Calculated properties

monoclinic SnZnCu2SeS3 (Cm, no. 8) by r²SCAN → κL along a at room temperature (BTE, r2SCAN) 8.83 W/m-K, lattice thermal cond. κ_latt ∥ b (T = 300 K, r2SCAN, Boltzmann eq.) 7.58 W/m-K, c-axis κ_lat at room temperature from first-principles Boltzmann transport (r²SCAN) 7.96 W/m-K, MFP below which phonons contribute 50% of κ_lat at room temperature (r²SCAN, BTE) 219.4 nm, isotropic average of the lattice thermal conductivity tensor at room temperature without isotopic disorder (phonon Boltzmann equation, r2SCAN meta-GGA) 8.01 W/m-K, four-phonon scattering fraction for heat-carrying modes at room temperature from the Boltzmann transport equation with r2SCAN 15.2 %